First-principles data

AM05 predicts that Ni3In in Pm-3m (+1.2% uniaxial strain along [001]) has a density of states within about 0.2 eV of the Fermi level of 1.082 states/eV per atom, a mean Fermi velocity of 2.237 10⁵ m/s, a spin polarisation near the Fermi level of -47.27 % and a largest spin moment on one atom of 0.253 μB.
HSE06 gives intermetallic Sc₂RuCd₂ in #139 a computed band gap of 0.00 eV.